Simulation summary

Compound  System  Theory  Remark  Gibbs energy of the reactant complex relative to the separated reactants (25 °C) [kJ/mol]  Gibbs energy of the transition state relative to the separated reactants (2 Si-O bonds form, Si-Si breaks and O-Cl breaks, 25 °C) [kJ/mol]  Gibbs energy of the product complex relative to the separated reactants (25 °C) [kJ/mol]
Si–Si oxidation reaction between the ClO⁻ anion and the SiH2(OH)–SiH3 molecular cluster model of silicon in water  etchant conc. 1 M, single-step oxidation, 3 added explicit H₂O  DLPNO-CCSD(T)/CBS//B3LYP-D4 plus ωB97M-V/SMD solvation  this method missed its lab check  20.3  41.6  -497.6